Th2S2SeH2 (space group R-3m) was studied in rVV10, where its calculated band gap E_g equals 2.53 eV.
The (001) surface of Rh4Co (space group C2/m) (5.6 Å film) was studied in LDA (remark: doubtful: it includes the strain energy of another functional's geometry), where its surface energy γ equals 3.12 J/m2.
Within PBEsol, ZrPtGa2 (space group Pnma) is found to have an E_f of -0.81 eV per atom.
Within r2SCAN, the C_N defect (site 3 of 4) in In6N4PAs (space group P3m1) (1/12 substitution) is found to have a ΔE_sub of 2.10 eV.
Within HSE06, Zr3PbO8 (space group I-42m) is found to have a cell length a of 5.123 angstrom and a c-axis length of 10.61 angstrom.
Within PBEsol, the (11-20) surface of In2Ga2STe3 (space group R3m) (6.2 Å film) is found to have an average nearest-neighbor distance ⟨d_NN⟩ of 2.670 angstrom, a film thickness (nucleus to nucleus) of 4.698 angstrom and a closest atom–atom distance of 2.351 angstrom.
Within MVS, Ni3PtCo(11-20) surface (space group R3m) (film 7.7 angstroms in thickness) is found to have a total magnetic moment per atom of 0.95 Bohr magnetons per atom.
RuV2Ta(110) surface (space group F-43m) (film 4.3 angstroms in thickness) was studied in PBEsol, where its work function equals 4.54 eV.